At the ωB97M-V//ωB97X-D3(BJ) level, the gas-phase dissociation GeH2Ph⁻ → GeH2 + Ph⁻ (remark: not checked against measurements) shows an energy change on dissociation at 0 K of 3.20 eV.

According to ωB97M-V//ωB97X-D3(BJ), gas-phase elimination of an atomic fluorine anion from SbFCl2⁻ to leave SbCl2 (remark: not checked against measurements) has an energy change on dissociation at 0 K of 3.00 eV.

At the r2SCAN level, substitutional N on the O site in amorphous In-Zn-O (In:Zn = 5:1) (charge +1, as N bonded to an O, with O bonded to Zn at 1.90 Å, In at 2.31 Å, and N bonded to In at 2.19 Å, In at 2.23 Å, In at 2.24 Å) (remark: a learned potential made the glass; the holes would rather be in the valence band) shows an O-N bond length of 1.485 angstrom, a highest harmonic LVM wavenumber of the defect in a rigid host of 787 cm^-1, a Bader effective charge of that O of -0.89 e and a Bader effective charge of that N of -0.80 e.

According to PBEsol, the bcc Mo(110) / about 5 Å of melt-quenched TaN / bcc Mo(110) junction (the lowest in energy of 3 small samples, listed from the bottom up, close-packed rows parallel) (remark: the same calculation in r2SCAN missed its lab check; a learned potential made the glass; the film has reacted with the leads) has a lowest unrelaxed work of separation among the cuts of 6.05 J/m^2, a relaxed work of separation at the weakest rigid cut of 4.91 J/m^2, a rigid W_sep at the lower Mo/TaN interface of 6.58 J/m^2 and a rigid W_sep at the TaN/upper Mo interface of 6.05 J/m^2.

According to CCSD(T)//ωB97X-D3(BJ), dissociative electron attachment to gas-phase GeH2Cl2 yielding Cl⁻ and GeH2Cl (remark: not checked against measurements) has a thermochemical threshold at 0 K of 0.56 eV.

According to r2SCAN, a single O2 molecule in an interstitial position in amorphous InGaZnO4 cooled from the melt at 3 K/ps (remark: a learned potential made the glass; not checked against measurements, and a related check on crystals missed) has a standard deviation over sites beside voids of the effective correlation energy U of 0.23 eV.

At the ωB97M-V//PBE0-D3(BJ) level, the gas-phase reaction SnCl3(OiPr) → SnCl2(OiPr) + Cl shows a bond dissociation enthalpy (BDE) at 298 K of 354.3 kJ/mol, a ΔG_rxn at 298 K and 1 bar of 312 kJ/mol, a ΔG_rxn at 500 K and 1 bar of 283 kJ/mol and a ΔG_rxn at 700 K and 1 bar of 253 kJ/mol.

At the RPBE//rev-vdW-DF2 level, the reaction SiCl* → Cl* + Si* on Si-terminated ZrSi2(021) (axes c < a < b) (remark: not checked against measurements) shows a ΔE_rxn (species adsorbed separately) of -0.15 eV.

At the HSE06 ΔSCF on r²SCAN geometries level, an O atom (neighbours Ga at 1.82 Å (which has 4 O), Zn at 1.89 Å (4 O), In at 2.10 Å (5 O); 2.66 Å from the defect) at interstitial H (charge -1; as H on metal; nearest metals Zn at 1.8 Å, In at 1.9 Å, Ga at 2.7 Å, In at 3.2 Å and Ga at 3.2 Å) in amorphous In-Ga-Zn oxide (In:Ga:Zn = 1:3:2) (remark: not checked against measurements; a learned potential made the glass; usually not the lowest form at this charge; without the cell's charged background, about 0.2 eV higher per unit of positive charge) shows an O 1s core-level binding energy shift relative to the O average in the defect-free film of -0.80 eV.

At the PBE0-D3(BJ)//ωB97X-D3(BJ) level, the gas-phase dissociation SiMeF2 → SiF2 + CH3 (remark: not checked against measurements) shows a bond dissociation energy at 0 K of 1.94 eV.

According to PBEsol, a 2-atom Al cluster on Cu(100) (lowest form found, unreacted with the surface) (remark: the same calculation in r2SCAN+rVV10 missed its lab check) has an E_b/n relative to isolated adatoms (positive = attractive) of 0.06 eV, a detachment energy of one atom to an isolated adatom of 0.13 eV, a formation energy per atom relative to the bulk metal of -0.10 eV and an E_b/n relative to isolated gas-phase atoms (positive = bound) of 3.91 eV.

At the PBE0-D3(BJ)/SMD//B3LYP-D4 level, the aqueous reaction CH3C(O)OOH + H14Si9 (SMILES [SiH2]1[SiH]2[SiH2][SiH]3[SiH2][SiH]1[SiH2][SiH]3[SiH2]2) → CH3COOH + H14OSi9 (SMILES O[Si]12[SiH2][SiH]3[SiH2][SiH]([SiH2][SiH]1[SiH2]3)[SiH2]2) (non-ionized species at 1 mol·L⁻¹ in pure water, solvent not modeled explicitly) (remark: checked against only a few measurements) shows a Gibbs free energy change for the reaction at 25 °C of -390.0 kJ/mol.

At the B3LYP-D4/C-PCM level, the second transition state in the aqueous cleavage of the Si-O bond of Si(OH)2-O in the ring Si(OH)2O(SiH2O)2 (a cluster model of strained SiO2) by water (helped by H3PO4) (3 further explicit waters, etchant at 1 mol/L, associative path; at this point: H transfer) shows a Si-O bond distance (bond to the leaving group) of 1.660 angstrom and a magnitude of the imaginary wavenumber of 438 cm^-1.

At the ωB97M(2)//PBE0-D3(BJ) level, the gas-phase reaction WO2(OMe)2 → WO2(OMe) + OMe (remark: not checked against measurements) shows a bond dissociation enthalpy (BDE) at 298 K of 445.1 kJ/mol.

At the ωB97X-D3(BJ) level, gaseous AlH(SMe)⁻ (singlet, anion of: hydrido(methanethiolato)aluminium) shows an Al–H distance (center to ligand) of 1.682 angstrom, an Al–S interatomic distance of 2.291 angstrom and a H–Al–S angle of 91 deg.

At the HSE06 level, a Sb-on-Al substitution (Sb_Al) in GaAl7N8 (Cm) (atomically ordered alloy, substitution at the 4b Wyckoff site, 4 neighbouring N atoms, average site–N distance 1.89 Å) (remark: a charge may not be stable; the host's gap may be too narrow) shows a (+1/+2) CTL above the VBM of 3.12 eV, a (+1/+2) CTL below the CBM of 2.11 eV, a (0/+1) CTL above the VBM of 3.17 eV and a (0/+1) CTL below the CBM of 2.06 eV.

According to r²SCAN+rVV10, the etch step CH3Cl(g) → CH3 (on 1 O) + Cl (on 2 Hf) (CH3Cl breaking its C-Cl bond) on m-HfO2(001), clean surface (1.06 nm² surface cell) (remark: not checked against measurements; the surface is metastable, as it has a lower form) has a barrier height measured from the adsorbed state of 1.72 eV, an E_TS − E_separated reactants of 0.79 eV and an activation energy of the reverse reaction of 2.89 eV.

At the r²SCAN+rVV10//rev-vdW-DF2 level, the reaction WHCl4* → WCl4* + H* on W(110) (remark: this method puts whole depositions too far uphill) shows a ΔE_rxn (species adsorbed separately) of -0.43 eV.

According to r²SCAN on r²SCAN+rVV10 geometries, a surface Mg atom (bonded to 5 O, and to F of the adsorbate; level with the adsorbate-free surface's top heavy atom) beside reacted F2 (split into 2 × F (on Mg)) on clean (100) surface of MgO (coverage 0.71 × 10¹⁴ cm⁻²) (remark: other products may be lower) has a Bader atomic charge q(Mg) in the electronic ground state of 1.68 e and a Mg Bader charge (core-hole state, incl. hole charge) of 2.29 e.

According to rev-vdW-DF2//r²SCAN+rVV10, the reaction [C2H5S]* + Ru(EtCp)2 → EtCp* + [C2H5S]Ru(EtCp) (Ru(EtCp)2 = bis(ethylcyclopentadienyl)ruthenium) at a full inhibitor layer of ethanethiol (bound by EtSH → C2H5S* + ½ H2; 6.3 per nm²) on bare Ru(0001) surface (1.57 nm² supercell) (remark: not checked against measurements; a structure isn't fully relaxed; an inhibitor lifts off the surface, over an unknown barrier; from a constrained structure, not a true saddle) has an energy of the transition state with respect to the separated reactants of 5.40 eV and a barrier height measured from the adsorbed state of 5.98 eV.

At the r2SCAN level, hcp Ru0.833Pt0.167 random solid solution with the (0001) plane displaced by (1/2)(1/3)[1-100] (neglecting segregation) (remark: rough) shows a dilatation normal to the fault of 0.10 angstrom.

According to PBE0-D3(BJ)//ωB97X-D3(BJ), the gas-phase dissociative ionization e⁻ + TiF4(OH2) → TiF4 + H2O⁺ + 2 e⁻ (remark: not checked against measurements) has a thermochemical threshold at 0 K of 12.84 eV.

At the PBEsol + Landauer transport level, the (21-33) twin boundary in WC-type WC (remark: the same calculation in r2SCAN missed its lab check on pure metals' clean boundaries) shows an area-specific resistance of 5.25 fΩ m², an electron reflection coefficient R (mean) of 61.3 % and a G/A (Landauer) of 0.1168 ×10¹⁵ S/m².

According to PBEsol, Zn at the coincidence interface of Cu(111) with Ti-terminated TiN(111) (one solute atom per 0.66 nm², matched at 4:3 surface cells, rotated by 30°, TiN strained by -2.4% and -2.4%) (remark: not checked against measurements; an idealized interface, with no sites tried inside the TiN) has a segregation energy at the preferred site with respect to the substitutional position in bulk Cu (negative = exothermic) of -0.07 eV.